Computed values

Within LDA, Mg5Pt6In(001) surface in Immm (slab thickness = 6.3 Å) is found to have a calculated band gap of 0.00 eV.
HfGeO4(100) surface in P4/nbm (slab thickness = 10.2 Å) was studied in r2SCAN+D3(BJ)-ATM, where its calculated band gap equals 4.25 eV.
The (010) surface of CuBSe2 in Pna21 (3.7 Å film) was studied in N12-SX, where its calculated band gap equals 2.08 eV.
Within GGA-PBEsol, the (010) surface of InAlPAs in Cm (8.2 Å film) is found to have a calculated band gap of 1.21 eV.
Within HSE, Cd2Hg2ZnSe5 in I-4m2 is found to have a calculated band gap of 0.75 eV.
TmFe2Si2 in I4/mmm was studied in HSE12, where its calculated band gap equals 0.00 eV.
The (100) surface of Ba2SbSnP in P21/m (14.7 Å film) was studied in GW (G0W0@r2SCAN), where its calculated band gap equals 1.04 eV.
Within HSE, A15 Ti3Pt is found to have a calculated band gap of 0.00 eV. Experimentally, it has a band gap of 0 eV (A15, a metal, no gap).
Pb4SSe2Te(110) surface in P4/mmm (slab thickness = 9.2 Å) was studied in GGA-PBEsol, where its calculated band gap equals 0.39 eV.
Within HISS, SrAg2GaSi(100) surface in I4mm (slab thickness = 8.9 Å) is found to have a calculated band gap of 0.00 eV.
Pt8PdCu2(100) surface in C2/m (slab thickness = 13.4 Å) was studied in HISS, where its calculated band gap equals 0.00 eV.
AlB2-type ZrB2 in P6/mmm was studied in HSE, where its calculated band gap equals 0.00 eV.
BaAuGe(11-20) surface in P-6m2 (slab thickness = 11.1 Å) was studied in r2SCAN+SOC, where its calculated band gap equals 0.00 eV.
Sr2BiI(11-20) surface in R-3m (slab thickness = 9.7 Å) was studied in HSEsol, where its calculated band gap equals 1.25 eV.
Ag3Sn4(001) surface in C2/m (slab thickness = 11.1 Å) was studied in GGA-PBEsol, where its calculated band gap equals 0.00 eV.
Hf6PdGa2 in P-62m was studied in HSE, where its calculated band gap equals 0.00 eV.
Within optB88-vdW, In2Ag2Au2BiSb in Amm2 is found to have a calculated band gap of 0.00 eV.
Within GGA-PBEsol, Zr3TiMoC4 in Cm is found to have a calculated band gap of 0.00 eV.
Cr2Rh3Zn(101) surface in P4/mmm (slab thickness = 5.7 Å) was studied in HSE12s, where its calculated band gap equals 0.00 eV.
Within HSE12s, Ta2NbW5 in I4/mmm is found to have a calculated band gap of 0.00 eV.
Ba2Cu3Se2O2(100) surface in I4/mmm (slab thickness = 4.0 Å) was studied in HSE, where its calculated band gap equals 0.00 eV.
Within HSE, a (110) slab of HfAuAg (thickness of about 8 Å, with substitution of the outermost Ag by Cd) is found to have a calculated band gap of 0.00 eV.
Within HSE, the (001) surface of BaAg4As2 in P42/mnm (10.7 Å film) is found to have a calculated band gap of 0.00 eV.
Within SOGGA11, W3SiO8 in C222 is found to have a calculated band gap of 0.00 eV.
CdI2-type NiO2 was studied in HSE12, where its calculated band gap equals 2.69 eV.
Within SCAN, the (11-20) surface of Al5P2Sb3 in R3m (8.3 Å film) is found to have a calculated band gap of 1.11 eV.
TbCo2B2 in I4/mmm was studied in HISS (remark: not the ground state), where its calculated band gap equals 0.00 eV.
Within GLLB-SC, PbClI in P3m1 is found to have a calculated band gap of 4.52 eV.
The (100) surface of SrGaAlSe4 in P4/nbm (11.5 Å film) was studied in LDA, where its calculated band gap equals 1.98 eV.
Mg2Cd2STe3 in Cm was studied in GGA-PBEsol, where its calculated band gap equals 1.19 eV.
Within HSE06+D3(BJ), a free-standing 2D crystal of W4SnS10 in Cm (1-layer slab) is found to have a calculated band gap of 0.27 eV.
Rb2CaCl2I2 in I4/mmm was studied in r²SCAN, where its calculated band gap equals 4.83 eV.